DFT (LDA) predicts that antipolar o-HfO$_{2}$ (Pbca) with 3.12% Sr cation substitution compensated by 1.56% vacancies on the O sublattice (coherent with the (111) plane of the polar phase at +2% biaxial strain, in its own most stable orientation, one SQS supercell (Hf$_{31}$SrO$_{63}$)) (remark: not checked against measurements) has a short lattice constant of the pseudocubic cell of 5.017 Å, an intermediate pseudo-cubic cell parameter of 5.061 Å and a longest edge of the pseudocubic cell of 5.235 Å.

DFT (LDA) gives monoclinic (P21/c) ZrO2 with La on 3.12% of the cation sites, Ga on 3.12% of the cation sites and compensating vacancies on 1.56% of the O sites (stress-free, one quasi-random Zr30LaGaO63 cell) (remark: not checked against measurements) a short lattice constant of the pseudocubic cell of 5.092 Å, an intermediate pseudo-cubic cell parameter of 5.174 Å and a longest edge of the pseudocubic cell of 5.257 Å.

DFT-PBEsol predicts that P21/c Hf$_{0.5}$Zr$_{0.5}$O$_{2}$ with 3.12% of the cations replaced by Ca, charge-balanced by O vacancies at 1.56% site concentration (coherent with the (001) plane of the polar phase at +2% biaxial strain, in its own most stable orientation, one SQS supercell (Zr$_{16}$Hf$_{15}$CaO$_{63}$)) (remark: not checked against measurements) has a short lattice constant of the pseudocubic cell of 5.140 Å, an intermediate pseudo-cubic cell parameter of 5.142 Å and a longest edge of the pseudocubic cell of 5.350 Å.

DFT (r2SCAN) gives antipolar o-Hf$_{0.5}$Zr$_{0.5}$O$_{2}$ (Pbca) with 3.12% Mg cation substitution compensated by 1.56% vacancies on the O sublattice (coherent with the (111) plane of the polar phase at -2% biaxial strain, in its own most stable orientation, one SQS supercell (Zr$_{16}$Hf$_{15}$MgO$_{63}$)) (remark: not checked against measurements) a short lattice constant of the pseudocubic cell of 4.998 Å, an intermediate pseudo-cubic cell parameter of 5.058 Å and a longest edge of the pseudocubic cell of 5.212 Å.